DFT results

DFT (r2SCAN) predicts that As on the Si site at the coincidence interface between B20 CoSi(001) and Ti-terminated TiN(111) (most stable site, one solute atom per 1.15 nm², matched at 6:15 surface cells, rotated by 0°, TiN strained by 1.5% and -2.4%) (remark: an idealized interface, with no sites tried inside the TiN; the host has moments that may be an artifact; the interface was relaxed in a higher electronic state) has a d_min(As-Co) at the As solute of 2.33 Å, a d_min(As-Ti) at the As solute of 2.58 Å, a d_min(As-Si) at the As solute of 2.59 Å, a net Bader charge of the As solute of -0.65 e and a Voronoi volume of the As solute of 13.2 Å3.
DFT (r2SCAN) predicts that As substituting for Si at the coincidence interface of Si-terminated CoSi2(111) with Ti(0001) (most stable site, one solute atom per 0.86 nm², matched at 7:12 surface cells, rotated by 10.9°, Ti strained by -2.2% and -2.2%) (remark: an idealized interface, with no sites tried inside the Ti; the partner has distorted; the host has moments that may be an artifact; the interface was relaxed in a higher electronic state) has a d_min(As-Co) at the As solute of 2.29 Å, a d_min(As-Ti) at the As solute of 2.58 Å, a d_min(As-Si) at the As solute of 2.73 Å and a Voronoi volume of the As solute of 13.8 Å3.